First-principles data

compound  case  theory  remark  solution energy at the most stable site (relative to the free gas, negative if bound, median of 5 cells) [eV]
amorphous GeS2  one triplet O2 molecule  PBE0-D3(BJ) on r²SCAN+rVV10 geometries  not checked against measurements; a learned potential made the glass; the search can miss sites where the gas takes an electron or reacts  -0.17
HfAl2O5 (amorphous)  one H2 molecule  rev-vdW-DF2 on r²SCAN+rVV10 geometries  not checked against measurements; a learned potential made the glass; for the intact gas, which may also react with the glass  0.33